r2SCAN+rVV10 gives a surface Ru atom (bonded to 6 Al and 4 Ru, and to Ti of the adsorbate; 0.1 Å below the adsorbate-free surface's top heavy atom) beside intact adsorbed TiF4 on bare RuAl(110) (coverage 1.00 per nm²) a min. Ru-Al bond distance of 2.56 angstrom, a Ru-Al bond length (max) of 2.66 angstrom, a smallest bond length d(Ru–Ru) of 2.84 angstrom, a maximum Ru–Ru bond length of 3.06 angstrom and a Ru–Ti bond length to the adsorbate of 2.36 angstrom.